At the DFT (PBEsol) level, Ga$_3$TiW$_2$ (space group #65) shows a formation energy of -0.05 eV per atom.
At the PET-OMat-S (machine-learned potential) level, CaMn$_2$Sn$_2$ (space group #139) (remark: not the ground state; doubtful: it relaxed to a cell whose proportions differ from the given one's by over 8%) shows a formation energy of -0.10 eV per atom.
At the SCAN level, Al$_6$OS$_2$Se$_6$ (space group #44) (remark: doubtful: it includes the strain energy of another functional's geometry) shows a formation energy of -1.26 eV per atom.
According to PET-OMat-S (machine-learned potential), Co$_7$Mo$_6$ (space group #166) has a formation energy of -0.03 eV per atom.
According to DFT-LDA, CdMgS$_4$Zn$_2$ (space group #160) (remark: doubtful: it includes the strain energy of another functional's geometry) has a formation energy of -1.03 eV per atom.
At the r2SCAN meta-GGA level, Sr3Zn2Sn2 (space group Immm) (remark: doubtful: it includes the strain energy of another functional's geometry) shows a formation energy of -0.60 eV per atom.
According to DFT (PBEsol), Bi$_2$KO$_6$Ru (space group #146) has a formation energy of -1.23 eV per atom.
At the r2SCAN meta-GGA level, BrHOPb (space group #186) shows a formation energy of -1.19 eV per atom.
According to r2SCAN meta-GGA, MgMo$_5$Se$_8$ (space group #216) has a formation energy of -0.39 eV per atom.
According to r2SCAN meta-GGA, MgFe2B2 (space group I4/mmm) has a formation energy of -0.11 eV per atom.
At the r2SCAN meta-GGA level, AsS$_2$Sb$_3$Se (space group #8) (remark: doubtful: it includes the strain energy of another functional's geometry) shows a formation energy of -0.04 eV per atom.
According to r2SCAN+D3(BJ), HfS$_6$SnTa (space group #156) has a formation energy of -1.21 eV per atom.
At the PET-MAD-S 1.6+D3(BJ) (machine-learned potential) level, Ca2Al2Te5 (space group P-3m1) shows a formation energy of -1.12 eV per atom.
At the RPA@r2SCAN level, ordered K$_{0.5}$Li$_{1.5}$S (space group #166) shows a formation energy of -1.44 eV per atom.
At the r2SCAN meta-GGA level, CoNi2In3 (space group P4/mmm) shows a formation energy of -0.04 eV per atom.
At the RPA@PBEsol level, CrHf$_2$Mn (space group #225) (remark: doubtful: it includes the strain energy of another functional's geometry) shows a formation energy of -0.02 eV per atom.